Calculated properties

crystal	symmetry	theory	mass density [g/cm^3]	cohesive energy (E_coh) [eV per atom]
rhombohedral ScZrF6	R-3m, no. 166	DFT (r2SCAN)	2.99	5.80